Formula, Space group, Case, Functional, Remark, Result
MoNi, P4/mmm, +0.8% biaxial strain parallel to (001), r²SCAN, without LO-TO splitting, ω_max(Γ) 237 1/cm
ordered Ga0.5Al0.5P, R3m, -, GGA-PBE, -, "elastic constant C33 162.9 GPa; elastic constant C44 43.25 GPa; VRH Poisson's ratio 0.245; empirical-model Hv 7.390 GPa; longitudinal sound velocity vl (polycrystalline) 6.782 km/s; speed of sound (shear waves, polycrystal) 3.939 km/s"